Simulation summary

Within DFT-r2SCAN, Ag2CdZrS4 [I-42m, no. 121] is found to have a hole effective mass mh* harmonically averaged over directions of 1.524 m0.
NaLaAuP [F-43m, no. 216] was studied in DFT-PBEsol, where its hole effective mass mh* harmonically averaged over directions equals 0.571 m0, its G_Hill equals 24.50 GPa, its VRH Young's modulus equals 65.24 GPa, its single-crystal elastic constant C11 equals 111.9 GPa and its single-crystal elastic constant C12 equals 40.84 GPa.